According to LC-ωPBE-D3(BJ)/SMD//B3LYP-D4, Hf–N bond cleavage in Hf(OH)₃-NHHf(OH)₃ (a cluster model of an oxidized hafnium nitride surface) by HF in aqueous solution (pathway with the entering group first bound to the metal, at 1 M etchant with 3 more explicit waters) (remark: this method missed its lab check; includes the metal's uptake of water; the metal may hold too few waters; forms with a further bridge, which can be much lower, were left out) has a ΔG(separated reactants → reactant complex) at 25 °C of -160.6 kJ/mol, a Gibbs free energy of the first transition state (Hf-F bond formation) relative to the separated reactants at 25 °C of -142.2 kJ/mol, a Gibbs energy with respect to the infinitely separated reactants of the intermediate with the bond intact and a new group other than water coordinated to the metal at 25 °C of -193.3 kJ/mol and a product-complex free energy at 25 °C, referenced to the free reactants of -253.8 kJ/mol. According to ωB97M-V/SMD//B3LYP-D4, the aqueous cleavage of the P-O bond of PO(OH)2-OSi(OH)3 (a cluster model of phosphosilicate glass) by water (helped by H3PO4) (3 extra explicit H2O, [etchant] = 1 M, associative pathway) (remark: this method missed its lab check) has a ΔG(separated reactants → reactant complex) at 25 °C of 1.6 kJ/mol, a G(TS1) − ΣG(isolated reactants) at 25 °C (P–O bond formation and 2 H transfers) of 93.7 kJ/mol, a ΔG of the adduct intermediate with respect to the separate reactants at 25 °C of 80.4 kJ/mol, a Gibbs free energy ΔG at 25 °C of the second transition state, involving cleavage of the P–O bond and 2 hydrogen transfers, referenced to infinitely separated reactants of 97.5 kJ/mol and a product-complex free energy at 25 °C, referenced to the free reactants of -3.9 kJ/mol. At the PBE0-D3(BJ)/SMD//B3LYP-D4 level, Si–Si bond oxidation by H₂O₂ in the presence of HF in water (Si(SiH₃)₂(OH)-SiH₃ cluster model of Si) (3 more explicit waters, c(etchant) = 1 mol/L, etchant preassembled, oxidation in one step) (remark: this method missed its lab check) shows a ΔG(separated reactants → reactant complex) at 25 °C of 15.7 kJ/mol, a Gibbs energy of the transition state relative to the separated reactants (2 Si-O bonds form, Si-Si breaks, O-O breaks and 3 H transfers, 25 °C) of 91.1 kJ/mol and a product-complex free energy at 25 °C, referenced to the free reactants of -483.0 kJ/mol. According to ωB97M-V/C-PCM//B3LYP-D4, the aqueous-phase indium–arsenic bond oxidation of In(OH)₂(H₂O)-AsH₂ (a model cluster for InAs) with H₂O₂ as the oxidizing agent and H₃O⁺ present (stepwise oxidation mechanism, with 3 additional explicit waters, etchant as a preformed complex at 1 M) (remark: this method missed its lab check; includes the metal's uptake of water; the metal may hold too few waters) has a ΔG(separated reactants → reactant complex) at 25 °C of -70.8 kJ/mol, a Gibbs energy of the first intermediate relative to the separated reactants (with the bond whole and no new group other than water on the metal after the oxidant has split, 25 °C) of -288.3 kJ/mol, a TS2 free energy vs. free reactants (2 H transfers, 25 °C) of -278.3 kJ/mol, a Gibbs energy of the second intermediate relative to the separated reactants (with the bond whole and no new group other than water on the metal after the oxidant has split, 25 °C) of -296.1 kJ/mol, a relative Gibbs energy of the third transition state (In-O bond formation, 25 °C, separated reactants = 0) of -298.4 kJ/mol and a Gibbs energy of the third intermediate relative to the separated reactants (with the bond whole and a new group other than water on the metal after the oxidant has split, 25 °C) of -306.7 kJ/mol. At the ωB97M-V/C-PCM//B3LYP-D4 level, the aqueous oxidation of the Ge-H bond of GeH(GeH3)2-H (a cluster model of germanium) by H2O2 with NH3 (3 more explicit waters, c(etchant) = 1 mol/L, etchant preassembled, oxidation in one step) (remark: this method missed its lab check) shows a ΔG(separated reactants → reactant complex) at 25 °C of 41.4 kJ/mol and a product-complex free energy at 25 °C, referenced to the free reactants of -316.4 kJ/mol. According to ωB97M-V/SMD//B3LYP-D4, the aqueous cleavage of the Si-O bond of Si(CH3)(OCH3)(CH2OC(O)(C(CH3)(=CH2)))-OCH3 by acid hydrolysis with H3O⁺ (3 extra explicit H2O, [etchant] = 1 M, associative pathway) (remark: this method missed its lab check; probably too high, as the hydronium must stay beside the bond) has a ΔG(separated reactants → reactant complex) at 25 °C of 22.6 kJ/mol, a G(TS1) − G(separated reactants) for Si–O bond formation with H transfer at 25 °C of 62.6 kJ/mol, a ΔG of the adduct intermediate with respect to the separate reactants at 25 °C of 60.0 kJ/mol, a ΔG(TS2, Si–O cleavage + H transfer) vs. separated reactants at 25 °C of 64.3 kJ/mol and a product-complex free energy at 25 °C, referenced to the free reactants of 26.0 kJ/mol. At the PBE0-D3(BJ)/SMD//B3LYP-D4 level, Si-N hydrolysis in Si(NHSiH₃)₂F-NHSiH₃ (SiN cluster model, aqueous, ethylenediamine-assisted) (3 extra explicit H2O, [etchant] = 1 M, associative pathway) (remark: this method missed its lab check) shows a ΔG(separated reactants → reactant complex) at 25 °C of 21.8 kJ/mol, a Gibbs free energy of the first transition state (Si-O bond formation) relative to the separated reactants at 25 °C of 48.6 kJ/mol, a free-energy difference at 25 °C (first intermediate, an adduct, minus separated reactants) of 29.4 kJ/mol, a Gibbs free energy of the second intermediate (adduct) relative to the separated reactants at 25 °C of 11.0 kJ/mol, a G_rel of the 3rd TS (H transfer, T = 25 °C, zero at separated reactants) of 29.1 kJ/mol and a relative free energy ΔG of the adduct INT3 at 25 °C with the separated reactants as reference of 14.8 kJ/mol. At the ωB97M-V/SMD//B3LYP-D4 level, Si-C bond breaking by F⁻ in the water-solvated Si(OSiH₃)₃-CH₃ cluster model of a low-dielectric-constant organosilicate (3 extra explicit H2O, [etchant] = 1 M, associative pathway) (remark: this method missed its lab check) shows a ΔG(separated reactants → reactant complex) at 25 °C of 43.1 kJ/mol, a Gibbs free energy of the first transition state (Si-F bond formation) relative to the separated reactants at 25 °C of 54.9 kJ/mol, a ΔG of the adduct intermediate with respect to the separate reactants at 25 °C of 47.0 kJ/mol, a Gibbs energy of the second transition state relative to the separated reactants (Si-O forms, Si-C breaks and H transfer, 25 °C) of 188.1 kJ/mol and a product-complex free energy at 25 °C, referenced to the free reactants of -60.5 kJ/mol. According to PBE0-D3(BJ)/SMD//B3LYP-D4, the aqueous-phase H₂O₂ oxidation of the SiH(OH)₂-SiH₃ cluster model of Si at its Si-Si bond (3 extra explicit H2O, [etchant] = 1 M, multistep oxidation pathway) (remark: this method missed its lab check) has a ΔG(separated reactants → reactant complex) at 25 °C of 12.8 kJ/mol, a G(TS1) − ΣG(isolated reactants) at 25 °C (Si–O bond formation and 3 H transfers) of 68.9 kJ/mol, a ΔG of the adduct intermediate with respect to the separate reactants at 25 °C of 42.1 kJ/mol, a Gibbs energy at 25 °C of the 2nd TS (forming bond Si–O, breaking bonds Si–Si and O–O, 2 hydrogen transfers) minus that of the separated reactants of 81.4 kJ/mol and a product-complex free energy at 25 °C, referenced to the free reactants of -517.8 kJ/mol. According to ωB97M-V/C-PCM//B3LYP-D4, the oxidative attack of HO₂⁻ on the Si–Si bond of the SiH₂(OH)–Si(SiH₃)₃ cluster model of Si in water (3 extra explicit H2O, [etchant] = 1 M, multistep oxidation pathway) (remark: this method missed its lab check) has a ΔG(separated reactants → reactant complex) at 25 °C of -17.4 kJ/mol, a Gibbs free energy of the first transition state (Si-O bond formation) relative to the separated reactants at 25 °C of 13.5 kJ/mol, a ΔG of the adduct intermediate with respect to the separate reactants at 25 °C of -11.2 kJ/mol, a relative free energy ΔG of transition state 2 (Si–O formation with rupture of Si–Si and O–O) at 25 °C with the separated reactants taken as zero of 1.1 kJ/mol and a product-complex free energy at 25 °C, referenced to the free reactants of -514.1 kJ/mol. According to r2SCAN-D4/SMD//B3LYP-D4, the aqueous cleavage of the Si-H bond of SiH(SiH3)2-H (a cluster model of silicon) by HF with HCl (1 M pre-complexed etchant, +3 explicit H2O, direct reaction, no adduct formed) (remark: this method missed its lab check) has a ΔG(separated reactants → reactant complex) at 25 °C of 30.7 kJ/mol, an activation free energy ΔG‡ for Si–H scission with Si–F bond formation and 3 H transfers at 25 °C (referenced to infinitely separated reactants) of 86.2 kJ/mol and a product-complex free energy at 25 °C, referenced to the free reactants of -35.5 kJ/mol. At the PBE0-D3(BJ)/SMD//B3LYP-D4 level, aqueous Si-N scission with HF as the etching species (Si(NH₂)₃-N(CH₃)₂ cluster for SiCN) (3 extra explicit H2O, [etchant] = 1 M, associative pathway) (remark: this method missed its lab check) shows a ΔG(separated reactants → reactant complex) at 25 °C of -32.0 kJ/mol, a Gibbs free energy of the first transition state (Si-F bond formation) relative to the separated reactants at 25 °C of -0.6 kJ/mol, a ΔG of the adduct intermediate with respect to the separate reactants at 25 °C of -51.8 kJ/mol, a ΔG_TS2 relative to the free reactants (Si-N breaking, T = 25 °C) of -43.9 kJ/mol and a product-complex free energy at 25 °C, referenced to the free reactants of -99.0 kJ/mol. According to LC-ωPBE-D3(BJ)/SMD//B3LYP-D4, wet-chemical Si-Si bond oxidation by aqueous peracetic acid in a SiH(SiH₃)F-SiH₃ cluster representing silicon (3 extra explicit H2O, [etchant] = 1 M, multistep oxidation pathway) (remark: this method missed its lab check) has a ΔG(separated reactants → reactant complex) at 25 °C of 20.9 kJ/mol, a G(TS1) − ΣG(isolated reactants) at 25 °C (Si–O bond formation and 2 H transfers) of 38.7 kJ/mol, a ΔG of the adduct intermediate with respect to the separate reactants at 25 °C of 38.1 kJ/mol, a Gibbs energy at 25 °C of the 2nd TS (forming bond Si–O, breaking bonds Si–Si and O–O, 2 hydrogen transfers) minus that of the separated reactants of 93.8 kJ/mol and a product-complex free energy at 25 °C, referenced to the free reactants of -501.8 kJ/mol. According to ωB97M-V/SMD//B3LYP-D4, Si-F hydrolysis of Si(OSiH₃)(OH)₂-F (fluorinated SiO₂ cluster model, aqueous, HF-assisted) (3 extra explicit H2O, [etchant] = 1 M, associative pathway) (remark: this method missed its lab check) has a ΔG(separated reactants → reactant complex) at 25 °C of 17.6 kJ/mol, a G(TS1) − G(separated reactants) for Si–O bond formation with H transfer at 25 °C of 63.8 kJ/mol, a ΔG of the adduct intermediate with respect to the separate reactants at 25 °C of 54.1 kJ/mol, a ΔG(TS2, Si–F cleavage + H transfer) vs. separated reactants at 25 °C of 75.3 kJ/mol and a product-complex free energy at 25 °C, referenced to the free reactants of 42.7 kJ/mol. According to PBE0-D3(BJ)/SMD//B3LYP-D4, Si(NH₂)₃–N(CH₃)₂ + H2O (aqueous Si–N cleavage, SiCN cluster model) (model with 3 extra explicit waters, reacting associatively in pure water) (remark: this method missed its lab check) has a ΔG(separated reactants → reactant complex) at 25 °C of -2.0 kJ/mol, a Gibbs free energy of the first transition state (Si-O bond formation) relative to the separated reactants at 25 °C of 55.2 kJ/mol, a ΔG of the adduct intermediate with respect to the separate reactants at 25 °C of -11.0 kJ/mol, a ΔG_TS2 relative to the free reactants (Si-N breaking, T = 25 °C) of -9.7 kJ/mol and a product-complex free energy at 25 °C, referenced to the free reactants of -54.1 kJ/mol. According to r2SCAN-D4/SMD//B3LYP-D4, aqueous Ta-O scission with H₂SO₄ as the etching species (TaO(OH)₂-OTaO(OH)₂ cluster for Ta₂O₅) (3 additional explicit water molecules, 1 M preassociated etchant, incoming ligand binds to the metal first) (remark: this method missed its lab check; includes the metal's uptake of water; the metal may hold too few waters; forms with a further bridge, which can be much lower, were left out) has a ΔG(separated reactants → reactant complex) at 25 °C of -98.2 kJ/mol, a G(TS1) − G(separated reactants) for Ta–O bond formation with H transfer at 25 °C of -89.0 kJ/mol, a relative Gibbs energy of intermediate 1 (bond intact, new group other than H2O on the metal center, 25 °C, separated reactants = 0) of -131.6 kJ/mol, a Gibbs free energy of the second transition state (H transfer) relative to the separated reactants at 25 °C of -101.8 kJ/mol, a G_rel of intermediate 2 after coordination of a new non-water ligand to the metal and before bond cleavage (25 °C, reference: separated reactants) of -101.1 kJ/mol and an IM3 free energy (ΔG) measured from the separate reactants at 25 °C with a new group other than water attached to the metal before bond cleavage of -83.6 kJ/mol. According to ωB97M-V/SMD//B3LYP-D4, the aqueous cleavage of the Hf-O bond of Hf(OH)3-OTi(OH)3 (a cluster model of doped or mixed HfO2) by acid hydrolysis with H3O⁺ (3 more waters included explicitly, 1 mol dm⁻³ etchant, proceeds by hydrolysis) (remark: this method missed its lab check; includes the metal's uptake of water; the metal may hold too few waters; forms with a further bridge, which can be much lower, were left out) has a ΔG(separated reactants → reactant complex) at 25 °C of -73.6 kJ/mol, a relative Gibbs free energy of the Hf–O cleavage TS at 25 °C (separated reactants = 0) of 2.1 kJ/mol and a product-complex free energy at 25 °C, referenced to the free reactants of -50.2 kJ/mol. At the ωB97M-V/SMD//B3LYP-D4 level, the wet-chemical oxidation of the Ge-Si bond in native-oxide-capped SiGe (Ge(OSiH₃)₃-SiH₃ cluster) by aqueous H₂O₂ (3 extra explicit H2O, [etchant] = 1 M, multistep oxidation pathway) (remark: this method missed its lab check) shows a ΔG(separated reactants → reactant complex) at 25 °C of 26.2 kJ/mol, a free energy of INT1 (bond still intact) relative to isolated reactants at 25 °C of 68.1 kJ/mol, a ΔG_TS2 relative to the free reactants (Ge-Si breaking, T = 25 °C) of 78.7 kJ/mol, a relative Gibbs free energy of intermediate 2 at 25 °C (bond broken and not replaced, separated reactants = 0) of 4.1 kJ/mol, a Gibbs energy of the third transition state relative to the separated reactants (Ge-O forms, O-O breaks and H transfer, 25 °C) of 59.8 kJ/mol and a product-complex free energy at 25 °C, referenced to the free reactants of -416.3 kJ/mol. According to LC-ωPBE-D3(BJ)/SMD//B3LYP-D4, HF₂⁻-induced Si–O bond scission in Si(OSiH₃)₂(CH₃)–OSiH₃ (low-k OSG cluster model) in aqueous solution (3 extra explicit H2O, [etchant] = 1 M, associative pathway) (remark: this method missed its lab check) has a ΔG(separated reactants → reactant complex) at 25 °C of 33.7 kJ/mol, a Gibbs free energy of the first transition state (Si-F bond formation) relative to the separated reactants at 25 °C of 71.8 kJ/mol, a ΔG of the adduct intermediate with respect to the separate reactants at 25 °C of 61.1 kJ/mol, a ΔG(TS2, Si–O cleavage + H transfer) vs. separated reactants at 25 °C of 69.1 kJ/mol and a product-complex free energy at 25 °C, referenced to the free reactants of 38.7 kJ/mol. According to PBE0-D3(BJ)/SMD//B3LYP-D4, the aqueous cleavage of the Hf-N bond of Hf(NH2)3-NHHf(NH2)3 (a cluster model of a nitrogen-rich nitride of Hf) by OH⁻ (3 more waters included explicitly, 1 mol dm⁻³ etchant, proceeds by hydrolysis) (remark: this method missed its lab check; includes the metal's uptake of water; the metal may hold too few waters; forms with a further bridge, which can be much lower, were left out) has a ΔG(separated reactants → reactant complex) at 25 °C of -247.7 kJ/mol, a relative Gibbs free energy of the Hf–N cleavage TS at 25 °C (separated reactants = 0) of -202.2 kJ/mol and a product-complex free energy at 25 °C, referenced to the free reactants of -266.9 kJ/mol. According to PBE0-D3(BJ)/SMD//B3LYP-D4, the aqueous cleavage of the Si-Si bond of Si(OH)3-SiH2BH3⁻ (a cluster model of boron-doped silicon) by HF (3 extra explicit H2O, [etchant] = 1 M, associative pathway) (remark: this method missed its lab check) has a ΔG(separated reactants → reactant complex) at 25 °C of 13.6 kJ/mol, a Gibbs free energy of the first transition state (Si-F bond formation) relative to the separated reactants at 25 °C of 89.6 kJ/mol, a ΔG of the adduct intermediate with respect to the separate reactants at 25 °C of 63.1 kJ/mol, a ΔG(TS2) vs. separated reactants (Si–Si cleavage, 2 H transfers, 25 °C) of 167.0 kJ/mol and a product-complex free energy at 25 °C, referenced to the free reactants of -105.7 kJ/mol. According to PBE0-D3(BJ)/SMD//B3LYP-D4, the breaking of the Si-O bond in a cluster model of SiO₂, Si(OSiH₃)₃-OH, on reaction with F⁻ in the aqueous phase (3 extra explicit H2O, [etchant] = 1 M, associative pathway) (remark: this method missed its lab check) has a ΔG(separated reactants → reactant complex) at 25 °C of 19.6 kJ/mol, a Gibbs free energy of the first transition state (Si-F bond formation) relative to the separated reactants at 25 °C of 53.0 kJ/mol, a ΔG of the adduct intermediate with respect to the separate reactants at 25 °C of 35.4 kJ/mol, a ΔG(TS2, Si–O cleavage + H transfer) vs. separated reactants at 25 °C of 92.2 kJ/mol and a product-complex free energy at 25 °C, referenced to the free reactants of 31.0 kJ/mol. According to PBE0-D3(BJ)/SMD//B3LYP-D4, Si–Ge oxidation by H₂O₂(aq) in SiGe modeled as the SiH₂F-GeH₃ cluster (3 extra explicit H2O, [etchant] = 1 M, multistep oxidation pathway) (remark: this method missed its lab check) has a ΔG(separated reactants → reactant complex) at 25 °C of 22.9 kJ/mol, a G(TS1) − ΣG(isolated reactants) at 25 °C (Si–O bond formation and 2 H transfers) of 42.0 kJ/mol, a ΔG of the adduct intermediate with respect to the separate reactants at 25 °C of 41.6 kJ/mol, a Gibbs energy of the second transition state relative to the separated reactants (Ge-O forms, Si-Ge breaks, O-O breaks and 2 H transfers, 25 °C) of 67.2 kJ/mol and a product-complex free energy at 25 °C, referenced to the free reactants of -420.3 kJ/mol. According to PBE0-D3(BJ)/SMD//B3LYP-D4, the aqueous cleavage of the Si-N bond of SiF3-N(SiH3)2 (a cluster model of silicon nitride) by two HF (3 further explicit waters, etchant at 1 mol/L, its parts already together, associative path) (remark: this method missed its lab check) has a ΔG(separated reactants → reactant complex) at 25 °C of 31.0 kJ/mol, a G(TS1) − ΣG(isolated reactants) at 25 °C (Si–F bond formation and 2 H transfers) of 44.0 kJ/mol, a free-energy difference at 25 °C (first intermediate, an adduct, minus separated reactants) of 12.4 kJ/mol, a Gibbs free energy of the second transition state (H transfer) relative to the separated reactants at 25 °C of 24.9 kJ/mol, a Gibbs free energy of the second intermediate (adduct) relative to the separated reactants at 25 °C of 15.8 kJ/mol and a relative Gibbs energy of the third transition state (Si-O bond formation, 25 °C, separated reactants = 0) of 28.7 kJ/mol. At the PBE0-D3(BJ)/SMD//B3LYP-D4 level, the aqueous cleavage of the Sb-O bond of Sb(OH)2-OSb(OH)2 (a cluster model of the native oxide of a III-V compound of Sb) by OH⁻ (3 further explicit waters, etchant at 1 mol/L, associative path) (remark: this method missed its lab check) shows a ΔG(separated reactants → reactant complex) at 25 °C of 0.0 kJ/mol, a G(TS1) − G(separated reactants) for Sb–O bond formation with H transfer at 25 °C of 21.5 kJ/mol, a ΔG of the adduct intermediate with respect to the separate reactants at 25 °C of 8.4 kJ/mol, a Gibbs energy of the second transition state relative to the separated reactants (Sb-O forms and Sb-O breaks, 25 °C) of 22.2 kJ/mol and a product-complex free energy at 25 °C, referenced to the free reactants of 12.7 kJ/mol. At the PBE0-D3(BJ)/SMD//B3LYP-D4 level, aqueous Ge-O scission with HF₂⁻ as the etching species (GeH₂(SiH₃)-OH cluster for SiGe) (3 extra explicit H2O, [etchant] = 1 M, associative pathway) (remark: this method missed its lab check) shows a ΔG(separated reactants → reactant complex) at 25 °C of 19.2 kJ/mol, a free-energy difference at 25 °C (first intermediate, an adduct, minus separated reactants) of 42.3 kJ/mol, a TS2 free energy vs. free reactants (2 H transfers, 25 °C) of 50.1 kJ/mol, a Gibbs free energy of the second intermediate (adduct) relative to the separated reactants at 25 °C of 24.7 kJ/mol and a product-complex free energy at 25 °C, referenced to the free reactants of 16.4 kJ/mol. According to PBE0-D3(BJ)/SMD//B3LYP-D4, the aqueous-phase attack of the OH⁻ ion that cleaves the Si–N bond of Si(NH₂)₂(OH)-NHSiH₃ (a cluster representing silicon nitride) (3 extra explicit H2O, [etchant] = 1 M, associative pathway) (remark: this method missed its lab check) has a ΔG(separated reactants → reactant complex) at 25 °C of -6.8 kJ/mol, a Gibbs free energy of the first transition state (Si-O bond formation) relative to the separated reactants at 25 °C of 55.7 kJ/mol, a free-energy difference at 25 °C (first intermediate, an adduct, minus separated reactants) of 24.3 kJ/mol, a Gibbs free energy of the second transition state (H transfer) relative to the separated reactants at 25 °C of 54.2 kJ/mol, a Gibbs free energy of the second intermediate (adduct) relative to the separated reactants at 25 °C of 56.9 kJ/mol and a product-complex free energy at 25 °C, referenced to the free reactants of -24.4 kJ/mol. According to PBE0-D3(BJ)/SMD//B3LYP-D4, the aqueous cleavage of the Si-O bond of Si(OSiH3)2(OH)-OSiH3 (a cluster model of SiO2) by H2O2 (keeping its O-O bond) (3 further explicit waters, etchant at 1 mol/L, associative path) (remark: this method missed its lab check) has a ΔG(separated reactants → reactant complex) at 25 °C of 21.5 kJ/mol, a free-energy difference at 25 °C (first intermediate, an adduct, minus separated reactants) of 73.3 kJ/mol, a Gibbs free energy of the second transition state (H transfer) relative to the separated reactants at 25 °C of 85.6 kJ/mol, a Gibbs free energy of the second intermediate (adduct) relative to the separated reactants at 25 °C of 86.8 kJ/mol, a free energy of the third transition state (Si-O bond breaking) with respect to the isolated reactants at 25 °C of 91.5 kJ/mol and a product-complex free energy at 25 °C, referenced to the free reactants of 42.4 kJ/mol. At the r2SCAN-D4/SMD//B3LYP-D4 level, B–F cleavage of [B(OH)₃-F]⁻(aq) by OH⁻(aq) (3 additional explicit water molecules, 1 M etchant, dissociative pathway) (remark: this method missed its lab check; continuum solvation is poor at so high a charge) shows a ΔG(separated reactants → reactant complex) at 25 °C of 28.3 kJ/mol, a Gibbs energy of the first transition state relative to the separated reactants (B-F breaks, 25 °C) of 41.8 kJ/mol, a G(intermediate) − G(separated reactants) at 25 °C (bond cleaved, no new bond in its place) of 7.9 kJ/mol, a free energy of the second transition state (B–O bond formation and hydrogen transfer) with respect to the isolated reactants at 25 °C of 45.7 kJ/mol and a product-complex free energy at 25 °C, referenced to the free reactants of -0.6 kJ/mol. At the PBE0-D3(BJ)/SMD//B3LYP-D4 level, the SiON wet-etch step in which F⁻ cleaves the Si-O bond of the model cluster Si(NH₂)₃-OSiH₃ in water (3 extra explicit H2O, [etchant] = 1 M, associative pathway) (remark: this method missed its lab check) shows a ΔG(separated reactants → reactant complex) at 25 °C of 28.6 kJ/mol, a Gibbs free energy of the first transition state (Si-F bond formation) relative to the separated reactants at 25 °C of 56.0 kJ/mol, a ΔG of the adduct intermediate with respect to the separate reactants at 25 °C of 28.1 kJ/mol, a ΔG_TS2 relative to the free reactants (Si-O breaking, T = 25 °C) of 69.2 kJ/mol and a product-complex free energy at 25 °C, referenced to the free reactants of 8.5 kJ/mol. According to r2SCAN-D4/SMD//B3LYP-D4, Si-Si bond hydrolysis (Si cluster model: SiH₂(SiH₃)-SiH₃, assisting base: ethylenediamine, solvent: water) (3 extra explicit H2O, [etchant] = 1 M, associative pathway) (remark: this method missed its lab check) has a ΔG(separated reactants → reactant complex) at 25 °C of 25.1 kJ/mol, a G(TS1) − G(separated reactants) for Si–O bond formation with H transfer at 25 °C of 67.6 kJ/mol, a free-energy difference at 25 °C (first intermediate, an adduct, minus separated reactants) of 60.0 kJ/mol, a Gibbs energy change from the separated reactants to transition state 2 (Si–Si bond scission) at 25 °C of 75.4 kJ/mol, a relative free energy of the bond-cleaved second intermediate bearing a new group on its center (25 °C, sum of isolated reactants set to zero) of 59.2 kJ/mol and a Gibbs free energy of intermediate 3 (bond cleaved, new group on the central atom) relative to the separated reactants at 25 °C of 56.8 kJ/mol. At the LC-ωPBE-D3(BJ)/SMD//B3LYP-D4 level, the aqueous-phase attack of the OH⁻ ion that cleaves the Si–N bond of Si(NH₂)₂F-NHSiH₃ (a cluster representing silicon nitride) (1 further explicit water, etchant at 1 mol/L, associative path) (remark: this method missed its lab check; with so few waters the separated reactants lie too high, so the etchant seems too reactive) shows a ΔG(separated reactants → reactant complex) at 25 °C of 22.1 kJ/mol, a Gibbs free energy of the first transition state (Si-O bond formation) relative to the separated reactants at 25 °C of 45.1 kJ/mol, a free-energy difference at 25 °C (first intermediate, an adduct, minus separated reactants) of -20.4 kJ/mol, a Gibbs free energy of the second intermediate (adduct) relative to the separated reactants at 25 °C of 20.0 kJ/mol and a product-complex free energy at 25 °C, referenced to the free reactants of -31.9 kJ/mol.